Calculated properties

formula & space group & case & functional & result & observed \\
\hline
SnKO$_2$ & No. 2 & - & r²SCAN+rVV10 & bulk elastic modulus 39 GPa & - \\
Sn$_4$Zr$_3$Sb$_2$ & No. 5 & - & r²SCAN & shear modulus 64 GPa; Young's modulus 157 GPa & - \\
Sn$_2$Zr$_5$C$_3$ & No. 166 & - & r²SCAN & degree of elongation of the equilibrium particle shape 1.18; flatness of the equilibrium crystal habit 1; dominant facet family's share of the equilibrium crystal shape (ECS) area 40 %; weighted surface energy of the Wulff shape 1.829 J/m^2; formation energy of a 5 nm nanoparticle -0.671 eV atom⁻¹; Wulff shape sphericity Ψ 0.92 & - \\
HfAl$_2$O$_5$ & No. 63 & cobalt-for-aluminum substitution & the study of a defect (r²SCAN, against HSE06's band edges) & ΔH$_f$ of the defect at E$_F$ = E$_{VBM}$ + E$_g$/2 in its most favorable growth limit -0.04 eV & - \\
Ga$_4$CdSb$_4$Te & No. 160 & - & the study of doping limits (r²SCAN, against HSE06's band edges) & p-type dopability limit above the valence band edge -0.26 eV; n-type doping limit below the conduction band minimum -0.26 eV; lower of the two doping limits, each measured into the gap from its band edge -0.26 eV & - \\
Zn$_7$PtGe$_8$As$_{12}$P$_4$ & No. 1 & - & r²SCAN & shear modulus 33 GPa; Young's modulus 87 GPa & - \\
Hf2ZrSi2 & P4/mbm & - & r²SCAN & mean atomic volume 18.2 A^3/atom & - \\
Pd$_3$Mg & No. 139 & interstitial hydrogen atom & BEEF-vdW & net spin moment change of the simulation cell after inserting one hydrogen atom 0.00 μ_B & - \\
GaMnGe & No. 71 & - & r²SCAN & ΔE for the lowest-energy site swap of two unlike atoms -0.24 eV & - \\
Zn4Sn3RuP16O48 & P1 & - & HSE06 & calculated direct band gap 3.96 eV & - \\
YRb$_5$O$_4$ & No. 59 & - & r²SCAN & mean atomic volume 25.1 A^3/atom & - \\
wolframite-type WFeO$_4$ & - & - & r²SCAN+U & calculated direct band gap 1.85 eV & - \\
Cd$_{16}$OS$_{16}$ & No. 8 & non-spin-polarized & r²SCAN & calculated VBM–CBM gap 1.16 eV & - \\
InIr & No. 12 & - & r²SCAN & mean atomic volume 18.2 A^3/atom & - \\
Zn$_4$CdTe$_5$ & No. 82 & - & r²SCAN & shear modulus 22 GPa; Young's modulus 58 GPa & - \\
Be$_{16}$TeSe$_7$S$_8$ & No. 121 & - & r²SCANh & mean atomic volume 16.0 A^3/atom & - \\
LiCaZn2Ge2 & P-3m1 & - & r²SCAN & magnetization M 0.00 μB per atom & - \\
TiNi2 & I4/mmm & - & r²SCAN & calculated VBM–CBM gap 0.00 eV & - \\
AlCu$_8$Si$_2$ & No. 71 & (001) facet & r²SCAN & work function φ 4.73 eV & - \\
W2B & I4/mcm & (101) surface & PBEsol & work function φ 4.47 eV & - \\
BaBS$_3$ & No. 1 & - & G0W0 from r²SCAN (with r²SCAN's spin-orbit coupling added) & calculated lowest direct energy gap at the G0W0 level including spin–orbit interaction 3.21 eV; lowest direct bandgap relative to the fundamental bandgap (one-shot GW with spin-orbit interaction) 0.03 eV & - \\
Co$_{16}$ReTi$_7$Ge$_8$ & No. 225 & - & r²SCAN & mean atomic volume 12.3 A^3/atom & - \\
SrCs$_2$Br$_4$ & No. 139 & - & TDDFT on the F centre (PBE0, in an embedded cluster) & TDDFT mean energy of the F-centre absorption band 1.86 eV; position of the lowest-energy component of the F-center band from time-dependent DFT 1.752 eV; F-center band splitting (TDDFT) 0.31 eV & - \\
OsZrGe & No. 189 & (11$\bar{2}$1) facet & the study of adsorption in HSE06+D4 (starting from r²SCAN's structures) & E$_{ads}$(H) from HSE06+D4 -1.51 eV & - \\
Cu$_2$PdTi$_2$ & No. 71 & (110) facet & the study of adsorption in HSE06+D4 (starting from r²SCAN's structures) & E$_{ads}$(Cl) from HSE06+D4 -2.632 eV & - \\
Cr2SiO4 & Fddd & - & r²SCAN & bulk elastic modulus 118 GPa & bulk modulus 95 GPa \\
AlZr$_4$C$_2$ & No. 63 & dilute Ge solute & r²SCAN & solution energy of Ge on the C site -0.30 eV; enthalpy of solution of Ge substituting for C at the solubility limit 1.68 eV; misfit volume of substitutional germanium on the carbon sublattice 16.0 Å³ & - \\
Ba4CoO6 & R-3c & - & r²SCAN & bulk elastic modulus 84 GPa & - \\
Sr2IrNbO6 & C2/m & - & r²SCAN & degree of elongation of the equilibrium particle shape 1.06; flatness of the equilibrium crystal habit 1.06; dominant facet family's share of the equilibrium crystal shape (ECS) area 21 %; weighted surface energy of the Wulff shape 1.49 J/m^2; formation energy of a 5 nm nanoparticle -2.470 eV atom⁻¹; Wulff shape sphericity Ψ 0.96 & - \\
orthorhombic NiMo$_2$B$_2$ & - & (121) facet, non-spin-polarized & r²SCAN & work function φ 4.55 eV & - \\
RbNdS2 & R-3m & (0001) surface & r²SCAN+rVV10 & surface energy per unit area 0.60 J/m^2 & - \\
monoclinic GeP & No. 12 & - & the study of doping limits (r²SCAN+rVV10, against HSE06's band edges) & n-type doping limit below the conduction band minimum 0.14 eV; p-type dopability limit above the valence band edge -0.34 eV & - \\